At the r²SCAN+rVV10 level, the etch step (*Si)(*SiH)2SiBr + HBr(g) → (*SiH)2SiBr2 + *SiH (HBr breaking the Si-Si back bond) on Si(110), with one H on each top Si atom (1.25 nm² cell) (remark: not checked against measurements) shows an adsorption energy of the pre-reaction complex (negative if exothermic) of -0.21 eV and an E(product) − E(separated reactants) of -0.43 eV.